Calculations on NiPdGeSi (Pmn21, no. 31) (ε_biax = -3% in the (001) plane, all other strains zero) with DFT-PBEsol yield a density of states within about 0.2 eV of the Fermi energy of 0.262 states/eV per atom, an elastic strain energy of 31.97 meV per atom and an average in-plane stress (tensile positive) of -13.08 GPa.